Computed values

formula, case, functional, remark, result
fluorinated silica glass (SiOF) at 7 at.% F (simulated as Si36F8O68), "reaction Si-F + HBr → Si-Br + HF of one molecule with one Si-F bond, one 1.58 Å bond sampled as typical, leaving F initially bonded to 1 Si, attacked Si lying 1.58 Å from its F neighbour and 1.60, 1.62 and 1.62 Å from its three O neighbours", rev-vdW-DF2 on r2SCAN+rVV10 geometries, not checked against measurements; the glass is a bond-switching model, pre-reaction complex (PRC) formation energy from the free gas molecule and the empty glass host -0.37 eV
Ag/Ir(111) (single adatom), -, r2SCAN+rVV10, this method missed its lab check on barriers, "ΔE_hop, easy direction 0.112 eV"
the reaction Mo(NH3)Br4* → Mo(NH3)Br3* + Br* on Mo/N-terminated β-Mo2N(001), -, rev-vdW-DF2, further bonds break past the saddle, "r(Mo···Br) of the scissile bond in the transition structure 2.99 Å; ν‡ (magnitude of the imaginary frequency, fixed slab) 60 1/cm; Bader charge on the adsorbate in the transition state (net) -1.14 e; ZPE(TS) − ZPE(reactant state) -0.02 eV"
gas-phase reaction Co(acac)(CO)2 → Co(CO)2 + acac, acac: acetylacetonato, a collision-limit estimate on CCSD(T)//PBE0-D3(BJ), not checked against measurements; a ground state's spin is unsure, "log10 k∞ (s⁻¹), upper bound, 200 °C -20.3; log10 k∞ (s⁻¹), upper bound, 300 °C -13.5; log10 k∞ (s⁻¹), upper bound, 400 °C -8.7"
otherwise H-terminated Si(110), "reaction BH2* + H* → BH* + H2(g) (elimination from an adsorbed fragment; the group's H leaves with the other site's H, and its B atom bonds to that site) at two bonded surface atoms (Si-BH2 and Si-H), lateral cell size 1.25 nm²", RPBE//r2SCAN+rVV10, not checked against measurements; an unconfirmed saddle, "activation energy 1.86 eV; reverse activation barrier Ea,r with respect to the adsorbed products 0.24 eV"
reaction Ru(CH3C(O)CHC(CH2)O)(acac)2* → Ru(acac)2* + CH3C(O)CHC(CH2)O* on Ru(10-15), acac: acetylacetonate, harmonic transition-state theory on rev-vdW-DF2, this method missed its lab check on barriers, log10 k_fwd (s⁻¹) at 200 °C 6.9; log10 k_fwd (s⁻¹) at 300 °C 8.2; log10 k_fwd (s⁻¹) at 400 °C 9.1; log10 of the reverse reaction rate per site in s⁻¹ at unit coverages and 300 °C -2.8
gas-phase reaction B(OEt)3 → B(OH)(OEt)2 + C2H4, -, CCSD(T)//PBE0-D3(BJ), not checked against measurements, one-step enthalpy of the transition state relative to the reactants at 298 K 276.9 kJ/mol
"β-Si3N4(0001), surface coverage 6.0 NH2 nm⁻² and 6.0 NH nm⁻²", "reaction N-H* + SiH3(NiPr2) → N-SiH3* + HNiPr2 (first ligand exchange), lateral cell area of 1.50 nm²", ωB97M-V//r2SCAN+rVV10 with a CCSD(T) cluster correction, r2SCAN+rVV10 missed its lab check on barriers, "Ea (relative to the adsorbed state) 1.53 eV; ΔE‡ measured from the infinitely separated reactants 0.93 eV; Eb,rev referenced to the adsorbed products 1.69 eV; Ea,overall incl. desorption (largest energy increase from any state to a later one) 1.53 eV"